Simulation summary

When hexagonal PuBr<sub>3</sub> in P6<sub>3</sub>/m is calculated with DFT-HSE06, the largest spin moment on one atom is 4.997 μB.